DFT results

formula & system & functional & remark & vertical -4-to--3 level measured from the valence band maximum of 4H-SiC [eV] & ionic relaxation energy in charge state -3 after a vertical transition from charge state -4 [eV] & ΔQ (-3/-4) [amu^½ Å] \\
\hline
interstitial C near the interface between nitrided SiO$_2$ and the polar faces of 4H-SiC & 0.6 Å into the amorphous SiO2 from interface 2, the C face, (000-1), of 4H-SiC against nitrided SiO2, bonded to 1 C + 3 Si at charge +2, bonded to 1 C + 2 Si at charge -4 & HSE06 & one site in one model; one charge is only metastable; includes a wider rearrangement of the stack; its rebonding leaves an atom further out short of a bond; the defect moves or rebonds away from this site; not converged with the cell's size; this method missed its lab check & 3.78 & 0.54 & 1.6 \\